{"compound": "La2PbI2", "space_group": "R-3m, rhombohedral", "method": "rVV10", "lowest optical phonon at the zone centre (negative if imaginary) [cm⁻¹]": 53.04}
{"compound": "ordered InP0.5Sb0.5", "space_group": "P-3m1, trigonal", "method": "PET-OMat-S (machine-learned potential)", "lowest optical phonon at the zone centre (negative if imaginary) [cm⁻¹]": 24.99}
{"compound": "NiCuAl4", "space_group": "P-3m1, trigonal", "method": "MACE-MPA-0 (machine-learned potential)", "lowest optical phonon at the zone centre (negative if imaginary) [cm⁻¹]": 59.87}
{"compound": "LiSb3O4Cl2", "space_group": "Amm2, orthorhombic", "method": "GGA-PBEsol", "lowest optical phonon at the zone centre (negative if imaginary) [cm⁻¹]": 84.32}
{"compound": "TaMnTe2", "space_group": "P2_1/c, monoclinic", "method": "rVV10", "lowest optical phonon at the zone centre (negative if imaginary) [cm⁻¹]": 63.27}
{"compound": "Ba4TeI4", "space_group": "C2/m", "method": "r²SCAN", "lowest optical phonon at the zone centre (negative if imaginary) [cm⁻¹]": 32.53}
{"compound": "NiCu2Al", "space_group": "I-4m2, tetragonal", "method": "MACE-MPA-0 (machine-learned potential)", "lowest optical phonon at the zone centre (negative if imaginary) [cm⁻¹]": 147.8}
{"compound": "LaPd4Sn2", "space_group": "P4_2/mnm, tetragonal", "method": "MACE-MPA-0 (machine-learned potential)", "lowest optical phonon at the zone centre (negative if imaginary) [cm⁻¹]": 27.00}
{"compound": "Mg2Cd2STe3", "space_group": "Cm, monoclinic", "method": "PET-OMAD-S+D3(BJ) (machine-learned potential)", "lowest optical phonon at the zone centre (negative if imaginary) [cm⁻¹]": 26.98}
{"compound": "In3B2PAs4", "space_group": "Imm2", "method": "PET-OMat-S (machine-learned potential)", "lowest optical phonon at the zone centre (negative if imaginary) [cm⁻¹]": 29.54}
{"compound": "Ag2Cu3Al", "space_group": "P2/m", "method": "GGA-PBEsol", "lowest optical phonon at the zone centre (negative if imaginary) [cm⁻¹]": 61.44}
{"compound": "CrMn2C", "space_group": "Cmcm", "method": "GGA-PBEsol", "lowest optical phonon at the zone centre (negative if imaginary) [cm⁻¹]": 156.4}
{"compound": "Au5Al", "space_group": "P-62m, hexagonal", "method": "GGA-PBEsol", "lowest optical phonon at the zone centre (negative if imaginary) [cm⁻¹]": 53.18}
{"compound": "Ti5Te", "space_group": "Cmmm, orthorhombic", "method": "GGA-PBEsol", "lowest optical phonon at the zone centre (negative if imaginary) [cm⁻¹]": 127.9}
{"compound": "Sc2HfIr2", "space_group": "P-3m1, trigonal", "method": "GGA-PBEsol", "lowest optical phonon at the zone centre (negative if imaginary) [cm⁻¹]": 122.2}
{"compound": "TaNiAl2", "space_group": "P4/mmm, tetragonal", "method": "GGA-PBEsol", "lowest optical phonon at the zone centre (negative if imaginary) [cm⁻¹]": 128.8}
{"compound": "HfRh2Al5", "space_group": "I4/mmm, tetragonal", "method": "GGA-PBEsol", "lowest optical phonon at the zone centre (negative if imaginary) [cm⁻¹]": 115.3}
{"compound": "CdGeTeO6", "space_group": "P312, trigonal", "method": "GGA-PBEsol", "lowest optical phonon at the zone centre (negative if imaginary) [cm⁻¹]": 120.8}
{"compound": "Co2Pd2Ni3", "space_group": "Imm2, orthorhombic", "method": "SevenNet-0 (machine-learned potential)", "lowest optical phonon at the zone centre (negative if imaginary) [cm⁻¹]": 51.48}
{"compound": "Zr2Co3Al", "space_group": "P63/mmc", "method": "PET-OMat-S (machine-learned potential)", "lowest optical phonon at the zone centre (negative if imaginary) [cm⁻¹]": 63.94}
{"compound": "RhNiCu4", "space_group": "P4/mmm, tetragonal", "method": "r²SCAN", "lowest optical phonon at the zone centre (negative if imaginary) [cm⁻¹]": 86.48}
{"compound": "TiRu5Al4", "space_group": "P4/mmm, tetragonal", "method": "PET-OMAD-S (machine-learned potential)", "lowest optical phonon at the zone centre (negative if imaginary) [cm⁻¹]": 77.33}
{"compound": "Ta5NbMo6", "space_group": "Immm, orthorhombic", "method": "GGA-PBEsol", "lowest optical phonon at the zone centre (negative if imaginary) [cm⁻¹]": 116.9}
{"compound": "SrRhPdP2", "space_group": "I-4m2", "method": "GGA-PBEsol", "lowest optical phonon at the zone centre (negative if imaginary) [cm⁻¹]": 85.44}
{"compound": "Sc4Au3Ge", "space_group": "R-3m, rhombohedral", "method": "GGA-PBEsol", "lowest optical phonon at the zone centre (negative if imaginary) [cm⁻¹]": 34.31}
{"compound": "Fe3Co2Ni", "space_group": "P3m1, trigonal", "method": "MEAM (force field)", "remark": "not the ground state", "lowest optical phonon at the zone centre (negative if imaginary) [cm⁻¹]": 61.31}
{"compound": "Sr2TeH2", "space_group": "I4/mmm, tetragonal", "method": "PET-OMAD-S+D3(BJ) (machine-learned potential)", "lowest optical phonon at the zone centre (negative if imaginary) [cm⁻¹]": 104.3}
{"compound": "Zn2AlNO2", "space_group": "Cmc2_1, orthorhombic", "method": "MACE-MPA-0 (machine-learned potential)", "lowest optical phonon at the zone centre (negative if imaginary) [cm⁻¹]": 106.1}
{"compound": "Sc2Ge", "space_group": "P4/nmm", "method": "GGA-PBEsol", "lowest optical phonon at the zone centre (negative if imaginary) [cm⁻¹]": 106.1}
{"compound": "Sr2MgAu", "space_group": "P4/mmm", "method": "GGA-PBEsol", "lowest optical phonon at the zone centre (negative if imaginary) [cm⁻¹]": 73.04}
{"compound": "CaLa2HfO6", "space_group": "P2_1/c, monoclinic", "method": "GGA-PBEsol", "lowest optical phonon at the zone centre (negative if imaginary) [cm⁻¹]": 65.81}
{"compound": "Y3PtPd2Sn3", "space_group": "P-62m, hexagonal", "method": "GGA-PBEsol", "lowest optical phonon at the zone centre (negative if imaginary) [cm⁻¹]": 91.80}